Simulation summary

Within r²SCAN, HfTi3C2As2 (No. 156) is found to have an average volume per atom of 13.9 Å^3/atom.